- ZrBe2 in P6/mmm, r2SCAN structure: PBEsol + Boltzmann transport with a constant mean free path (remark: the same calculation in r2SCAN missed its lab check; the lattice has imaginary phonons at 295 K in one or more functionals) 1/(e·abs(mean R_H)) at 295 K 4.37 ×10²² cm⁻³, ratio of Hall mobility to mean free path (in nm) at 295 K 1.45 cm2/V·s
- tetragonal Pt2YSi2 in I4/mmm, r²SCAN geometry: PBEsol + Boltzmann transport with a constant mean free path (remark: the same calculation in r2SCAN missed its lab check) 1/(e·abs(mean R_H)) at 295 K 5.98 ×10²² cm⁻³, ratio of Hall mobility to mean free path (in nm) at 295 K 0.940 cm2/V·s
- orthorhombic GaNiLu in Pnma, structure optimized with r2SCAN, axes chosen so that c > a > b: r2SCAN with spin–orbit coupling + Boltzmann transport with a constant mean free path (remark: the same calculation in r2SCAN missed its lab check; so anisotropic that a polycrystal's value can lie far from the mean) 1/(e·abs(mean R_H)) at 295 K 3.20 ×10²² cm⁻³, ratio of Hall mobility to mean free path (in nm) at 295 K 1.31 cm2/V·s
- cubic Pd16S7 in I-43m, r²SCAN geometry: r2SCAN + Boltzmann transport with a constant mean free path (remark: this method missed its lab check; the bands' parts of the mean Hall coefficient nearly cancel, so unequal scattering could change even its sign) 1/(e·abs(mean R_H)) at 295 K 2.51 ×10²² cm⁻³, ratio of Hall mobility to mean free path (in nm) at 295 K 0.916 cm2/V·s
- LuOs3B2 in P6/mmm, r2SCAN structure: PBEsol + Boltzmann transport with a constant mean free path (remark: the same calculation in r2SCAN missed its lab check; the mean Hall coefficient's sign depends on the scattering that is assumed) 1/(e·abs(mean R_H)) at 295 K 19.0 ×10²² cm⁻³, ratio of Hall mobility to mean free path (in nm) at 295 K 0.267 cm2/V·s
- tetragonal Sn7Ir5 in I4mm, r²SCAN geometry: LAK + Boltzmann transport with a constant mean free path (remark: the same calculation in r2SCAN missed its lab check) 1/(e·abs(mean R_H)) at 295 K 0.442 ×10²² cm⁻³, ratio of Hall mobility to mean free path (in nm) at 295 K 4.22 cm2/V·s
- orthorhombic CoMoB in Pnma, structure optimized with r2SCAN, axes chosen so that c > a > b: PBEsol + Boltzmann transport with a constant mean free path (remark: the same calculation in r2SCAN missed its lab check) 1/(e·abs(mean R_H)) at 295 K 1.06 ×10²² cm⁻³, ratio of Hall mobility to mean free path (in nm) at 295 K 1.75 cm2/V·s
- monoclinic NiHf2P in P21/m, structure optimized with r2SCAN, axes chosen so that c > a > b: PBEsol + Boltzmann transport with a constant mean free path (remark: the same calculation in r2SCAN missed its lab check; so anisotropic that a polycrystal's value can lie far from the mean) 1/(e·abs(mean R_H)) at 295 K 7.07 ×10²² cm⁻³, ratio of Hall mobility to mean free path (in nm) at 295 K 0.509 cm2/V·s
- hexagonal Al5Mo in P6322, r²SCAN geometry: PBEsol + Boltzmann transport with a constant mean free path (remark: the same calculation in r2SCAN missed its lab check) 1/(e·abs(mean R_H)) at 295 K 1.94 ×10²² cm⁻³, ratio of Hall mobility to mean free path (in nm) at 295 K 1.26 cm2/V·s
- monoclinic Re2ScO6 in P21/c, relaxed using the r2SCAN functional, b the shortest axis and a the longest: r2SCAN with spin–orbit coupling + Boltzmann transport with a constant mean free path (remark: the same calculation in r2SCAN missed its lab check; so anisotropic that a polycrystal's value can lie far from the mean) 1/(e·abs(mean R_H)) at 295 K 0.785 ×10²² cm⁻³, ratio of Hall mobility to mean free path (in nm) at 295 K 2.70 cm2/V·s
- tetragonal Pd2BaSb2 in I4/mmm, r²SCAN geometry: PBEsol + Boltzmann transport with a constant mean free path (remark: the same calculation in r2SCAN missed its lab check; without dispersion, so weakly bound layers or chains may lie too far apart) 1/(e·abs(mean R_H)) at 295 K 14.9 ×10²² cm⁻³, ratio of Hall mobility to mean free path (in nm) at 295 K 0.259 cm2/V·s
- rock-salt lanthanum monoselenide in Fm-3m, r²SCAN geometry: PBEsol + Boltzmann transport with a constant mean free path (remark: the same calculation in r2SCAN missed its lab check; without dispersion, so weakly bound layers or chains may lie too far apart) 1/(e·abs(mean R_H)) at 295 K 2.12 ×10²² cm⁻³, ratio of Hall mobility to mean free path (in nm) at 295 K 2.39 cm2/V·s